Calculated properties

When Ca/Ti co-substituted AlN in the layered hexagonal phase, kept flat, with cation-site fractions of 16.7% and 16.7%, respectively (in-plane cell vectors of the wurtzite phase's (0001) plane scaled by -3% biaxial strain, one special quasi-random Al32Ca8Ti8N48 cell) is calculated with GGA-PBEsol (remark: not checked against measurements), the energy relative to the wurtzite film is 511.5 meV per formula unit.

When AlN in the flat-layer P6_3/mmc-type hexagonal structure (planarity imposed), cation sites 6.25% occupied by Si and 2.08% vacant for charge neutrality (in-plane cell vectors of the wurtzite phase's (0001) plane scaled by +2% biaxial strain, one special quasi-random Al44Si3N48 cell) is calculated with r²SCAN (remark: not checked against measurements), the energy relative to the wurtzite film is 278.3 meV per formula unit.

When Zn/Hf co-substituted AlN in the layered hexagonal phase, kept flat, with cation-site fractions of 8.33% and 8.33%, respectively (in-plane cell vectors of the wurtzite phase's (0001) plane scaled by -3% biaxial strain, one special quasi-random Al40Zn4Hf4N48 cell) is calculated with r2SCAN+rVV10 (remark: not checked against measurements), the energy relative to the wurtzite film is 590.6 meV per formula unit.

When Ca/Hf co-substituted GaN in the layered hexagonal phase, kept flat, with cation-site fractions of 8.33% and 8.33%, respectively (in-plane cell vectors of the wurtzite phase's (0001) plane scaled by 0% biaxial strain, one special quasi-random Ga40Ca4Hf4N48 cell) is calculated with GGA-PBEsol (remark: not checked against measurements), the energy relative to the wurtzite film is 415.1 meV per formula unit.

When Al0.75Sc0.25N in the flat-layer P6_3/mmc-type hexagonal structure (planarity imposed), cation sites 6.25% occupied by Si and 2.08% vacant for charge neutrality (in-plane cell vectors of the wurtzite phase's (0001) plane scaled by +1% biaxial strain, one special quasi-random Al32Sc12Si3N48 cell) is calculated with LDA (remark: not checked against measurements), the energy relative to the wurtzite film is 181.4 meV per formula unit.

We ran r²SCAN on Zn/Zr co-substituted AlN in the layered hexagonal phase, kept flat, with cation-site fractions of 16.7% and 16.7%, respectively (in-plane cell vectors of the wurtzite phase's (0001) plane scaled by 0% biaxial strain, one special quasi-random Al32Zn8Zr8N48 cell) (remark: not checked against measurements) and found that its energy relative to the wurtzite film is 316.9 meV per formula unit.

We ran GGA-PBEsol on Mg/Zr co-substituted AlN in the layered hexagonal phase, kept flat, with cation-site fractions of 8.33% and 8.33%, respectively (in-plane cell vectors of the wurtzite phase's (0001) plane scaled by -1% biaxial strain, one special quasi-random Al40Mg4Zr4N48 cell) (remark: not checked against measurements) and found that its energy relative to the wurtzite film is 358.4 meV per formula unit.

When layered-hexagonal Al0.75Sc0.25N (constrained flat) with O at a 6.25% anion-site fraction and cation vacancies at a 2.08% cation-site fraction for charge balance (in-plane cell vectors of the wurtzite phase's (0001) plane scaled by +3% biaxial strain, one special quasi-random Al35Sc12N45O3 cell) is calculated with HSE06 on r2SCAN+rVV10 geometries (remark: not checked against measurements), the energy relative to the wurtzite film is 111.5 meV per formula unit.

We ran HSE06 on r2SCAN+rVV10 geometries on Zn/Ti co-substituted GaN in the layered hexagonal phase, kept flat, with cation-site fractions of 8.33% and 8.33%, respectively (in-plane cell vectors of the wurtzite phase's (0001) plane scaled by +2% biaxial strain, one special quasi-random Ga40Zn4Ti4N48 cell) (remark: not checked against measurements) and found that its energy relative to the wurtzite film is 380.9 meV per formula unit.

When layered hexagonal (held flat) AlN with Mg on 25% of the cation sites and Ta on 12.5% of the cation sites (clamped to the wurtzite phase's (0001) plane at -3% biaxial strain, one quasi-random Al30Mg12Ta6N48 cell) is calculated with LDA (remark: not checked against measurements), the energy relative to the wurtzite film is 424.8 meV per formula unit.

We ran GGA-PBEsol on Zn/Si co-substituted AlN in the layered hexagonal phase, kept flat, with cation-site fractions of 16.7% and 16.7%, respectively (in-plane cell vectors of the wurtzite phase's (0001) plane scaled by -2% biaxial strain, one special quasi-random Al32Zn8Si8N48 cell) (remark: not checked against measurements) and found that its energy relative to the wurtzite film is 599.0 meV per formula unit.

We ran GGA-PBEsol on calcium-doped ZnO, hexagonal BN-like polymorph with planarity enforced, 8.33% cation-site doping (in-plane cell vectors of the wurtzite phase's (0001) plane scaled by +3% biaxial strain, one special quasi-random Zn44Ca4O48 cell) (remark: not checked against measurements) and found that its energy relative to the wurtzite film is 100.5 meV per formula unit.